Simulation summary

Compound  Symmetry  System  Method  Remark  Result  lab value
wurtzite GaN  P63mc  P on N's site next to interstitial H, charge +1, Cs symmetry, atom: the defect's H, with 1 N and 1 Ga as neighbours  r²SCAN  the structure may be metastable in r2SCAN  largest eigenvalue of the on-site force-constant matrix (all other atoms held fixed) 37.9 eV/Å²; on-site IFC (intermediate axis, other atoms fixed) 4.26 eV/Å²; on-site force constant along the softest direction (all other atoms fixed) 1.42 eV/Å²; ΔZPE (H − D, harmonic approximation) 86 meV  -
reaction H2O* + I* → HI* + OH* on the Co(0001) surface  -  -  rev-vdW-DF2  -  r(O···H) of the scissile bond in the transition structure 2.11 Å; H–I distance in the transition state, forming bond 1.69 Å; abs(ν_imag) at the TS, rigid slab 178 1/cm; q_Bader(ads) at the TS -0.48 e; ZPE difference between transition state and initial state -0.16 eV  -
dissociative electron attachment to gas-phase RuH(PF3)3 yielding Ru(PF3)3⁻ + H  -  -  ωB97M-V//ωB97X-D3(BJ)  not checked against measurements  thermochemical reaction threshold ΔE(0 K) 0.31 eV  -
gas-phase reaction Si(OCH3)3(CH2CH2CH3) + Si(O)(OSiH3)3 → Si(OCH3)3(CH2CH2CH2) + Si(OH)(OSiH3)3  -  second reactant: a molecular model of a non-bridging oxygen, which is an Si-O radical; surface modeled: silica  ωB97M-V//ωB97X-D3(BJ)  -  Eckart tunneling correction factor for the highest transition state at 100 °C 1; Eckart tunneling correction factor for the highest transition state at 200 °C 1; Eckart tunneling correction factor for the highest transition state at 300 °C 1; Eckart tunneling correction factor for the highest transition state at 400 °C 1  -
cubic BN  -  V_{N}-C_{B}, global-minimum configuration found for each charge state  DD-r2SCAN  the pair may not be bound; not checked against measurements  (2+/+) thermodynamic transition level above the valence band edge 2.89 eV; pressure coefficient of ε(+2/+1) − EV -9 meV/GPa; linear pressure coefficient of E_CBM − ε(+2/+1) 13 meV/GPa  -
fcc Cu(100) roughened by a half-monolayer strip of its own atoms between two straight steps  -  about 12.6 Å between adjacent steps, 64 Å² simulation cell area  r2SCAN + Boltzmann transport  this method missed its lab check  degree of diffuse electron scattering, 1 - p (0 when purely specular) 0.264; thickness-normalized surface resistivity contribution, Δρ·t per surface, thick film, current-direction average 3.02 μΩ cm nm; single-surface contribution to Δρ·d in a thick film with [011] current parallel to the steps 1.36 μΩ cm nm; surface-scattering resistivity × thickness per surface of a thick film, for transport across the steps along [01-1] 4.67 μΩ cm nm  -
monoclinic (P21/c) ZrO2 with Ba on 6.25% of the cation sites and compensating vacancies on 3.12% of the O sites  -  clamped to the polar phase's (111) plane at +2% biaxial strain, in its own lowest orientation, one quasi-random Zr30Ba2O62 cell  r2SCAN+rVV10  -  Z*(Ba), mean 2.89 e; Z*(Zr), mean 5.28 e; Z*(O), mean -2.65 e  -
hexagonal WC  P-6m2  r2SCAN structure  LAK  -  average Fermi velocity 5.84 ×10⁵ m/s  -
non-crystalline SiO2 with 4.1 surface OH groups per square nanometer  -  tetrakis(dimethylamido)molybdenum adsorbed on a full inhibitor layer of (dimethylamino)trimethylsilane (bound by SiMe3(NMe2) + H* → SiC3H9* + C2H7N; 2.8 per nm²), less one molecule per cell,, supercell area of 1.45 nm²  transition-state theory on HSE06-D3(BJ)//r2SCAN+rVV10  not checked against measurements; one patch of a glass that a learned potential made; the slab has a lower form; with estimated vibrations  Arrhenius activation energy Ea,des for desorption of the intact molecule, T = 250 °C 0.65 eV; log10(k_des/s⁻¹) for molecular desorption at 150 °C 10.9; log10(k_des/s⁻¹) for molecular desorption at 250 °C 12.4  -
gas-phase adduct of W(CO)5 with HI preceding oxidative addition to form WHI(CO)5  -  calculated as a singlet  ωB97X-D3(BJ)  -  entropy relative to the separated reactants at 298 K and 1 bar -119.2 J/(mol K); net Hirshfeld charge on the first reactant moiety -0.24 e  -
Ru-Al compound RuAl  Pm-3m  Si_{Ru} center  r²SCAN  not checked against measurements  formation energy relative to the most stable Si site in the extreme Ru-rich limit, where a native defect has zero formation energy 2.92 eV; formation energy relative to the most stable Si site in the extreme Al-rich limit, where a native defect has zero formation energy 1.03 eV; defect formation energy relative to the lowest-energy Si site, with chemical potentials halfway between their extremes 1.98 eV  -
diamond cubic Si  Fd-3m  In_{Si} center, spin-polarized, total moment 1 μB at charge state 0 and 0 μB at charge state -1  HSE06  depends on the cell's size  (0/−) thermodynamic transition level above the valence band edge 0.12 eV; (0/−) thermodynamic transition level below the conduction band edge 1.02 eV  Si (Fd-3m): defect level above the valence band = 0.16 eV (for In, 300 K, acceptor), defect level above the valence band = 0.157 eV (for In, shallow acceptor)
Ru(0001) (clean surface)  -  N atom (in C6H18N3Ti; bonded to 2 C and Ti, and to Ru of the surface; one of 2 alike) of the adsorbed product of the step Ti(NMe2)4 → Ti(NMe2)3* + NMe2*, at a coverage of 0.99/nm²  RPBE ΔSCF on r2SCAN+rVV10 geometries  its lab check passed, but had no case like this; the product may have lower forms  N 1s core-electron binding energy (CEBE) from EF on a scale anchored to one measured line 398.50 eV  -
amorphous Si3N4 with NH2 and NH surface densities of 4.3 and 4.3 nm⁻²  -  etch step (*N)2(*NH)Si(NH2) + H2O(g) → (*N)(*NH)Si(NH2)(OH) + *NH (H2O breaking the Si-N back bond (to *N)), four-coordinate Si site, Si-N = 1.71/1.71/1.81/1.85 Å in the initial state, 1.85 Å bond dissociates, 1.16 nm² periodic cell  rev-vdW-DF2//r2SCAN+rVV10  not checked against measurements; one patch of a glass that a learned potential made; one site of one small amorphous model; the surface is metastable, as it has a lower form  reactant adsorption energy (negative if bound) -0.66 eV  -
LaF3(0001) surface  -  reaction La* + 3 F* + 2 CO(g) → La vacancy + LaF3(CO)2(g) at a top La atom (originally bonded to 9 F), cell area 1.33 nm²  rev-vdW-DF2//r2SCAN+rVV10  not checked against measurements  ΔE_rxn per atom removed (overall reaction) 4.72 eV  -
titanium silicide (TiSi2)  Cmcm  titanium atoms randomly occupying silicon lattice sites, 18% of Si sites, equivalent to 12.1 per 100 total lattice sites  PBEsol  a cell changed shape, which a film might not allow  Fermi-level DOS per atom 0.56 states/(eV atom)  -